DFT results

formula	space group	functional	net magnetization [μ_B/atom]
cubic ZnRuSc₂	Fm3̄m	r²SCAN	0.00
hexagonal AgCu₃Ba₂	P6̄m2	r²SCAN	0.00
orthorhombic BiAuRb₂	Cmcm	r2SCAN+rVV10	0.00
orthorhombic BiBr₂F	Pmmn	HSE06+D3	0.00
hexagonal Sn₂Li₃Na	P6₃/mmc	r²SCAN	0.00
rhombohedral Pb₃RbO₃F₃	R3	r2SCAN+rVV10	0.00
tetragonal In₄Au₄Ba	I422	r²SCAN	0.00
trigonal CdBaAsH	P3m1	r²SCAN	0.00
trigonal BeCu₂Li₃	P3̄m1	r²SCAN	0.00
orthorhombic Nb₂LiSe₄	Pmma	r2SCAN+D4	0.00
tetragonal Zn₂SCl₂	I4̄m2	r2SCAN+D4	0.00
orthorhombic NH₄LiCl₂	Pna2₁	GGA-PBEsol	0.00
orthorhombic Ba₃RaN	Cmcm	GGA-PBEsol	0.00
IrSn4	Ccce	r²SCAN	0.00
monoclinic ZnBaRaN₂	C2/m	r2SCAN+rVV10	0.00
cubic GeTe	Fm3̄m	r2SCAN+D4	0.00